Calculated properties

formula & system & method & remark & result \\
\hline
SiO₂/Si(001) stack & added S atom (bonded to 1 H at 1.34 Å and 1 Si at 2.12 Å with an angle of 91°; 2.7 Å into the amorphous SiO2 from the interface) at a Si dangling bond (backed by three O) with added SH (charge 0; 3.3 Å into the amorphous SiO2 from the interface) in a stack & HSE06 ΔSCF & atoms' shifts narrowly missed their lab check; one small model of the interface & EB(S 2p3/2) relative to the Si VBM, calibrated with one experimental line 163.04 eV \\
p(2×1)-O/Mo(110) (0.5 ML, threefold hollow) & S atom (in SH; bonded to H, and to 3 Mo of the surface) of reacted H2S (split into SH (on Mo) and H (on Mo)), adsorbed at a surface density of 0.89 × 10¹⁴ per cm² & RPBE ΔSCF on r²SCAN+rVV10 geometries & other products may be lower & S 2p3/2 BE (vs. EF, one-point calibration to experiment) 162.17 eV \\
α-cristobalite SiO₂(101) surface with 4.9 single silanol groups per nm² & S atom (in Cl2HMoOS; bonded to H and Mo; accepting an H bond from O) of the adsorbed product of the step O-MoOCl3* + H2S → O-MoOCl2(SH)* + HCl (earlier: MoOCl4 binds at O-H and loses Cl as HCl), adsorbed at a surface density of 0.61 × 10¹⁴ per cm² & r²SCAN ΔSCF on r²SCAN+rVV10 geometries & its lab check passed, but had no case like this; the product may have lower forms & EB(S 2p3/2) (adsorbate-free surface E_vac = 0, calibrated to one experimental line) 168.38 eV \\
clean W(110) & S atom (bonded to 2 C, and to W of the surface) of intact adsorbed thiophene, adsorbed at a surface density of 0.88 × 10¹⁴ per cm² & PBEsol ΔSCF on r²SCAN+rVV10 geometries & its lab check passed, but had no case like this; at best metastable, as a reacted form is lower & S 2p3/2 BE (vs. EF, one-point calibration to experiment) 163.34 eV \\